| crystal | case | theory | remark | result |
|---|---|---|---|---|
| F at the Σ7 (321)[-111] symmetric tilt grain boundary in fcc Cu | substituting on the most open Cu site, one solute atom per 0.96 nm² | DFT-r2SCAN | this method missed its lab check | segregation energy from a substitutional site in bulk Cu (negative if bound) -0.61 eV |
| interfacial Sc in the Cu(111)/N-TiN(111) coincidence interface (N-terminated TiN) | substitution at the most compressed Cu site, coverage one solute per 0.66 nm², 4 and 3 surface cells matched, relative rotation 30°, TiN strained -2.4% and -2.4% | DFT-r2SCAN | not checked against measurements; an idealized interface, with no sites tried inside the TiN; the two sides sheared, so it depends on the coverage | segregation energy from a substitutional site in bulk Cu (negative if bound) -0.16 eV |
| Nb at the coincidence interface of Cu(111) with Ta-terminated WC-type TaN(0001) | substituting on the most compressed Cu site, one solute atom per 0.66 nm², matched at 4:3 surface cells, rotated by 30°, TaN strained by -0.6% and -0.6% | DFT-r2SCAN | not checked against measurements; an idealized interface, with no sites tried inside the TaN | segregation energy from a substitutional site in bulk Cu (negative if bound) -0.24 eV |
| interfacial Ti in a coherent heterostructure of Cu(111) and two h-BN layers | 1 solute per 0.66 nm², 1:1 surface unit cell match, twist angle 0°, BN strain 0.7% and 0.7% | RPBE+D4 | not checked against measurements; an idealized interface, with no sites tried inside the BN | segregation energy from a substitutional site in bulk Cu (negative if bound) (most stable site) -0.17 eV |
| argon at the coincidence-lattice interface of copper (111) with the (0001) face of β-phase Si3N4 | 1 solute per 0.50 nm², 9:1 surface unit cell match, twist angle 0°, Si3N4 strain -0.3% and -0.3% | DFT-PBEsol | not checked against measurements; an idealized interface, with no sites tried inside the Si3N4 | segregation energy from a substitutional site in bulk Cu (negative if bound) (most stable site) -2.15 eV |
| In at the coincidence interface of Cu(111) with Al-terminated wurtzite AlN(0001) | one solute atom per 0.72 nm², matched at 13:9 surface cells, rotated by 13.9°, AlN strained by -2.2% and -2.2% | DFT-PBEsol | not checked against measurements; an idealized interface, with no sites tried inside the AlN | segregation energy from a substitutional site in bulk Cu (negative if bound) (most stable site) -0.17 eV |
| Cr solute at the CSL-matched Cu(111)‖Ru(0001) interface | substitution on the most open Cu site at one solute atom per 0.72 nm², 13:12 surface-cell supercell, twisted 16.1°, Ru strained by -2.7% and -2.7% | DFT-r2SCAN | not checked against measurements; an idealized interface, with no sites tried inside the Ru | segregation energy from a substitutional site in bulk Cu (negative if bound) -0.27 eV |